HSE06+D3(BJ) gives 2H-niobium(IV) sulfide in P63/mmc, hexagonal (biaxial ε∥ = -2.4%, (0001) plane) a density of states within about 0.2 eV of the Fermi level of 0.644 states/eV per atom, an energy relative to the unstrained cell of 18.05 meV/atom and a mean in-plane stress, positive in tension of -7.358 GPa.
GGA-PBEsol gives dipotassium telluride (K2Te) in P4/nmm, tetragonal a formation energy of -0.9 eV per atom.